Simulation summary

Sc2InAlN4 [C2/m, #12]; PET-OMAD-S+D3(BJ) (machine-learned potential); enthalpy of formation: -1.39 eV atom⁻¹